First-principles data

formula & case & functional & remark & result \\
\hline
monoclinic HfO2(001) (aminated, bridging NH2: 3.8 nm⁻², bridging OH: 3.8 nm⁻²) & reaction N-H* + MoO2Cl2 → N-MoO2Cl* + HCl at a full inhibitor layer of aniline (bound by aniline + NH2* → C6H6N* + NH3; 3.8 per nm²), less one molecule per cell,, at a gas pressure of 10 Pa, in a 1.06 nm² simulation cell & transition-state theory on ωB97M-V//r2SCAN+rVV10 & not checked against measurements; the slab has a lower form; with estimated vibrations & E_a for desorption of the gaseous product (Arrhenius, 400 °C) 0.56 eV; 400 °C desorption rate constant of the gaseous product, as log10(k/s⁻¹) 11.3 \\
methylated a-SiO2 slab modeling SiOCH, bearing 2.8 Si-CH3 groups and 1.4 OH groups per nm² & reaction O-H* + Co(iPr-amd)2 → O-Co(iPr-amd)* + HiPr-amd (Co(iPr-amd)2 = bis(N,N'-diisopropylacetamidinato)cobalt), at a gas pressure of 10 Pa, in a 1.45 nm² simulation cell & transition-state theory on ωB97M-V//r2SCAN+rVV10 & not checked against measurements; one patch of a glass that a learned potential made; the slab may have a lower form & E_a for desorption of the gaseous product (Arrhenius, 250 °C) 1.24 eV; 250 °C desorption rate constant of the gaseous product, as log10(k/s⁻¹) 7.6 \\
bare TiN(100) & reaction C4H3S* + H2 → thiophene + H* at a full inhibitor layer of thiophene (bound by thiophene → C4H3S* + ½ H2; 3.9 per nm²), 1.78 nm² cell, gas at 10 Pa & transition-state theory on rev-vdW-DF2//r2SCAN+rVV10 & r2SCAN+rVV10 missed its lab check on layers' densities and losses; other bonds change too & E_a for desorption of the gaseous product (Arrhenius, 250 °C) 0.75 eV; 250 °C desorption rate constant of the gaseous product, as log10(k/s⁻¹) 9.7 \\
clean Co(0001) surface & reaction C4H9S* + H2 → BuSH + H* at a full inhibitor layer of butanethiol (bound by BuSH → C4H9S* + ½ H2; 6.1 per nm²), at a gas pressure of 10 Pa, in a 1.47 nm² simulation cell & transition-state theory on rev-vdW-DF2//r2SCAN+rVV10 & r2SCAN+rVV10 missed its lab check on layers' densities and losses & E_a for desorption of the gaseous product (Arrhenius, 250 °C) 1.00 eV; 250 °C desorption rate constant of the gaseous product, as log10(k/s⁻¹) 9.0 \\